DFT results

Formula & Symmetry & Functional & Elastic stiffness coefficient c$_{11}$ [GPa] & Elastic stiffness coefficient c$_{12}$ [GPa] & Elastic stiffness coefficient c$_{13}$ [GPa] & Elastic stiffness coefficient c$_{33}$ [GPa] & Elastic stiffness coefficient c$_{44}$ [GPa] \\
\hline
BaCoPtP$_{2}$ & I$\bar{4}$m2, no. 119 & SevenNet-l3i5 (machine-learned potential) & 157.5 & 45.52 & 65.82 & 104.5 & -22.61 \\
HfTi$_{2}$Ga$_{3}$ & P$\bar{3}$m1, no. 164 & PET-OMat-S (machine-learned potential) & 126.1 & 112.4 & 57.25 & 207.6 & 12.99 \\